Calculations on gaseous Fe(thd)3 (thd: 2,2,6,6-tetramethyl-3,5-heptanedionato) with ωB97M-V//PBE0-D3(BJ) (remark: a ground state's spin is unsure) yield a spin multiplicity 2S+1 of the electronic ground state of 6.

Calculations on a neutral H atom interacting with a neutral Se atom in vacuum (lowest-energy state found, classical scattering from the repulsive branch, H incident on Se at rest, as a function of laboratory energy) with scalar-relativistic r2SCAN (remark: not checked against measurements) yield a stopping cross section due to elastic nuclear collisions at 101 eV of 2.29 eV Å², a stopping cross section due to elastic nuclear collisions at 304 eV of 2.97 eV Å², a stopping cross section due to elastic nuclear collisions at 1013 eV of 3.48 eV Å² and a stopping cross section due to elastic nuclear collisions at 3038 eV of 3.31 eV Å².

Calculations on Ti-substituted Pca2₁ Hf₀.₅Zr₀.₅O₂, 6.25% of cation sites (ε_biax = +2%, (001) film, one Hf₁₅Zr₁₅Ti₂O₆₄ SQS, monodomain, axes: 1 long, 3 along P (P = 0 in fluorite)) with DFT-LDA (remark: not checked against measurements) yield a stiffness tensor element c11 of 248 GPa, a stiffness tensor element c22 of 359 GPa, a stiffness tensor element c33 of 342 GPa, a stiffness tensor element c23 of 103 GPa, a stiffness tensor element c13 of 67 GPa and a stiffness tensor element c12 of 69 GPa.

Calculations on the reaction Ir(cyclo[CCH2CH2CHCHCH2CH2CH])* → Ir* + cyclo[CCH2CH2CHCHCH2CH2CH]* on Si-terminated IrSi(011) (axes b < a < c) with harmonic transition-state theory on r2SCAN+rVV10//rev-vdW-DF2 (remark: the same calculation in rev-vdW-DF2 missed its lab check on barriers; only an estimate, as no saddle converged) yield a log10 of the forward rate coefficient in s⁻¹ at 200 °C of -10.2, a log10 of the forward rate coefficient in s⁻¹ at 300 °C of -5.9, a log10 of the forward rate coefficient in s⁻¹ at 400 °C of -2.8 and a common logarithm of the rate constant of the back reaction in s⁻¹ per site, at 300 °C and unit coverages of 8.9.

With detailed balance with unit sticking on RPBE//rev-vdW-DF2, we obtain for Ru(CH2CHCHCH2)(PhEt) adsorbed on Ru(10-15) (PhEt: ethylbenzene) (remark: the same calculation in rev-vdW-DF2 missed its lab check on binding energies) a log10 k_des (s⁻¹) at 200 °C of -1.9, a log10 k_des (s⁻¹) at 300 °C of 1.4 and a log10 k_des (s⁻¹) at 400 °C of 3.7.

With HSE06 ΔSCF on r2SCAN+rVV10 geometries, we obtain for a surface O atom (bonded to 2 Si, and to Hf of the adsorbate; 0.7 Å below the adsorbate-free surface's top heavy atom) beside intact adsorbed Hf(MeCp)2Me(OMe) on dried amorphous SiO2, with strained, exposed Si and 1.4 free OH per nm² (coverage 0.69 per nm²) (remark: its lab check passed, but had no case like this; one small patch, and a learned potential made the glass; the surface is metastable, as it has a lower form) an O 1s core ionization energy (relative to the vacuum level of the surface with no adsorbate, calibrated using one experimental peak) of 536.86 eV and a ΔBE(O 1s) vs. the substrate peak of -1.30 eV.

Calculations on Cl atom loss from gaseous IrCl₄ to form IrCl₃ with PBE0-D3(BJ)//ωB97X-D3(BJ) (remark: not checked against measurements) yield a BDE(0 K) of 2.35 eV.

With r²SCAN, we obtain for V_O defect in amorphous In-Ga-Zn oxide, In/Ga/Zn = 4/2/3 (168-atom cell, configuration 2) (remark: a learned potential made the glass; not checked against measurements) a mean ΔE over all O sites (local relaxation only, reference: most stable form found), charge +2 of 1.51 eV and a SD of the energy distribution over all O sites, charge +2, each site only locally relaxed of 0.63 eV.

With HSE06 on r2SCAN geometries, we obtain for an O atom (bonded to 2 In and 1 Zn; 2.10 Å from the defect) at interstitial H (charge +1; as a hydroxyl; nearest metals Zn at 2.2 Å, Ga at 2.5 Å, In at 2.6 Å, In at 2.9 Å and In at 2.9 Å) in amorphous oxide with a metal composition of In:Ga:Zn = 3:1:2 (remark: such values missed their lab check; a learned potential made the glass) a ¹⁷O NMR quadrupolar coupling parameter C_Q of 4.07 MHz.

With ωB97M-V//ωB97X-D3(BJ), we obtain for the gas-phase reaction MoCl5 + Si(CH3)(OSiH3)3 → Mo(CH3)Cl4 + SiCl(OSiH3)3 (second reactant: a molecular model of a methyl; surface modeled: a low-k organosilicate) an Eckart tunneling correction factor for the highest transition state at 100 °C of 1, an Eckart tunneling correction factor for the highest transition state at 200 °C of 1, an Eckart tunneling correction factor for the highest transition state at 300 °C of 1 and an Eckart tunneling correction factor for the highest transition state at 400 °C of 1.

With HSE06 on r2SCAN+rVV10 geometries, we obtain for antipolar orthorhombic (Pbca) ZrO2 with Te on 6.25% of the cation sites (stress-free, one quasi-random Zr30Te2O64 cell) (remark: not checked against measurements) a calculated VBM–CBM gap (counting any defect levels) of 4.21 eV.

Calculations on the removal of one surface atom as SiF4(g) on β-phase Si₃N₄(0001) with 6.0 nm⁻² NH₂ and 6.0 nm⁻² NH, with 6.0 nm⁻² NH₂ exchanged for F (1.50 nm² supercell) with HSE06//r2SCAN+rVV10 (remark: not checked against measurements; an upper bound) yield an energy of removal at the most favourable site found, using surface ligands where any are needed of 8.25 eV.

Calculations on a lone Cs atom on a free-standing graphene membrane with a divacancy, 4 of its perimeter carbon atoms being replaced by N (at the site where it adsorbs) with r2SCAN+rVV10 (remark: this method missed its lab check) yield an out-of-plane distance from the centre plane of the sheet of 2.26 angstrom.

With r²SCAN, we obtain for the Σ5 (001) twist grain boundary in bcc Ta a r_void,max (void center to nearest nucleus) of 2.12 angstrom.

With r2SCAN+rVV10//rev-vdW-DF2, we obtain for the reaction Ti(cyclo[CCHCHCHCH])* → Ti* + cyclo[CCHCHCHCH]* on Si-terminated C54-TiSi2(111) precovered with 8.8 Si per nm² (supercell area of 1.36 nm²) (remark: this method puts whole depositions too far uphill) a reaction energy for separately adsorbed reactants and products of 2.05 eV.

Calculations on a Ga atom (bonded to 4 O; 3.91 Å from the defect) at an O vacancy holding two H (charge 0; as two H on metals; the missing O was bonded to 1 In and 3 Zn; nearest metals Zn at 1.9 Å, Zn at 1.9 Å, In at 2.1 Å, Zn at 2.2 Å and In at 3.6 Å) in amorphous oxide with a metal composition of In:Ga:Zn = 5:1:6 with r²SCAN (remark: such values missed their lab check; a learned potential made the glass) yield a nuclear quadrupole coupling constant C_Q of ⁷¹Ga of -20.3 MHz and a quadrupolar asymmetry parameter ηQ of 0.07.

Calculations on a free-standing (101) slab of tetragonal (P42/nmc) HfO₂ with 6 cation layers (indexed on a 3.6 × 3.6 × 5.2 Å cell, bare, doped with 1 N for O and 1 F for O per 45 Å² cell, dopants in the second cation layer) with r2SCAN+rVV10 (remark: this method missed its lab check; includes the doped film's leaving its phase; the doped film is only metastable with the dopants in the middle) yield a segregation energy (mid-slab reference, negative values favourable) of -1.095 eV per N.

With r2SCAN+rVV10, we obtain for HfCl4 adsorbed on Si(110), with one H on each top Si atom (coverage 0.80 per nm², intact) (remark: not checked against measurements) an energy of adsorption, negative when adsorption is favorable of -0.37 eV.

With scalar-relativistic r2SCAN, we obtain for a neutral Zr atom interacting with a neutral Te atom in vacuum (putative electronic ground state) a highest occupied molecular orbital (HOMO) energy at r = 2.4 Å of -4.35 eV.

Calculations on a neutral Cs atom interacting with a neutral Au atom in vacuum (lowest potential curve found, separated-atom asymptote set to zero) with scalar-relativistic ωB97M-V (remark: not checked against measurements) yield an interaction energy at a separation of 0.4 Å of 9107.1 eV, an interaction energy at a separation of 0.45 Å of 6376.1 eV, an interaction energy at a separation of 0.5 Å of 4621.9 eV, an interaction energy at a separation of 0.6 Å of 2584.7 eV, an interaction energy at a separation of 0.7 Å of 1497.9 eV and an interaction energy at a separation of 0.8 Å of 907.9 eV.

Calculations on a surface O atom (bonded to H and In, and to Hf of the adsorbate; 0.8 Å above the adsorbate-free surface's top heavy atom) beside the adsorbed product of the step O-H* + HfCl4 → O-HfCl3* + HCl on hydroxylated cubic bixbyite In₂O₃(111) (3.4 bridging OH/nm²) (adsorption density 0.56 nm⁻²) with PBEsol ΔSCF on r2SCAN+rVV10 geometries (remark: its lab check passed, but had no case like this; the product may have lower forms) yield an O 1s core ionization energy (relative to the vacuum level of the surface with no adsorbate, calibrated using one experimental peak) of 536.02 eV and a ΔBE(O 1s) vs. the substrate peak of 1.97 eV.

With RPBE on rescaled r2SCAN geometries, we obtain for a suspended (110)-oriented film, 0.68 nm in thickness, of WSi₂ (I4/mmm) (conduction along [11̄1̄] at 300 K, 3 atomic planes thick) (remark: not checked against measurements) a width-normalized ballistic conductance at ΔEF = -0.2 eV of 9.07 G₀/nm, a width-normalized ballistic conductance at ΔEF = -0.1 eV of 8.55 G₀/nm, a width-normalized ballistic conductance at ΔEF = +0.1 eV of 5.01 G₀/nm and a width-normalized ballistic conductance at ΔEF = +0.2 eV of 3.67 G₀/nm.

Calculations on HfCl4 adsorbed on a full inhibitor layer of benzaldehyde (bound by benzaldehyde → C7H5O* + ½ H2; 2.0 per nm²) on clean (110) surface of tungsten (surface cell area 1.48 nm²) with rev-vdW-DF2//r2SCAN+rVV10 (remark: not checked against measurements; the inhibitors move aside, over an unknown barrier) yield an adsorption energy of the intact molecule, negative when bound of -1.23 eV.

With LAK on r2SCAN geometries, we obtain for a Zn atom (bonded to 5 O at 1.98 to 2.31 Å) in amorphous oxide with a metal composition of In:Ga:Zn = 1:1:2 (defect-free, melt-quenched sample 3) (remark: such values missed their lab check; a learned potential made the glass) a ⁶⁷Zn quadrupole coupling C_Q (eQV_zz/h) of -13.6 MHz.